Simulation summary

[r²SCAN] metallic rhodium (Rh) [Fm3̄m, no. 225], (111) ISF (remark: rough): excess volume per unit fault area, ΔV/A = 0.00 Å
[r²SCAN] polar orthorhombic (Pca21) ZrO2 with Si on 6.25% of the cation sites, (111) film at -1% biaxial strain, one quasi-random Zr30Si2O64 cell (remark: not checked against measurements): theoretical electronic band gap (counting any defect levels) = 4.34 eV
[ωB97M-V//r2SCAN+rVV10] CH₄ on β-Ga₂O₃(010) with a fluorinated surface of 2.9 terminal and 8.7 bridging F per nm², coverage 0.73 per nm², intact (remark: not checked against measurements; the surface is metastable, as it has a lower form): adsorption energy (negative if bound) = -0.27 eV
[r2SCAN with HSE06 band edges] 4H-SiC [P63mc], Au on Si's site, on the 2b site with 4 C neighbours at a mean 1.89 Å (remark: spin-orbit coupling matters here, and is left out; less sure for a partly filled d or f shell; an unsure finite-size correction; the host's gap may be too narrow): (2-/3-) thermodynamic transition level above the valence band edge = 2.81 eV, (2-/3-) thermodynamic transition level below the conduction band edge = 0.32 eV
[HSE06 (relaxed in HSE06)] interstitial Cl in amorphous In-Ga-Zn oxide (In:Ga:Zn = 2:1:2), mean over sites, Fermi level at the conduction band minimum, against ½Cl2 (remark: a learned potential made the glass; not checked against measurements): formation energy at charge -1 = -0.64 eV
[RPBE//rev-vdW-DF2] reaction cyclo[CH(CH(CH3)2)CH2CH2CH(CH3)CH2CH2]* → cyclo[C(CH(CH3)2)CH2CH2CH(CH3)CH2CH2]* + H* on Ru(0001) (remark: the reactant is unbound in this method, so this means little): Ea from the adsorbed reactant = 1.45 eV
[RPBE on r2SCAN geometries] TiC [Fm-3m], Mg on Ti's site (remark: not checked against measurements): E_sol(Mg), μ_Mg = E_bulk(Mg), μ_Ti = E_bulk(Ti) = 4.48 eV
[r2SCAN-D4//ωB97X-D3(BJ)] gas-phase ion-pair formation e⁻ + GeH(NMe2)2 → Ge(NMe2)2⁺ + H⁻ + e⁻ (remark: not checked against measurements): reaction threshold energy from thermochemistry at 0 K = 7.88 eV